DFT results

Q: What does PBE give for the (010) surface of Mg2CdZnO4 [Cm] (6.7 Å film)?
A: The ⟨d_NN⟩ is 1.958 Å, the separation of the film's two opposite outermost atomic planes is 5.388 Å and the minimum nearest-neighbour distance is 1.891 Å.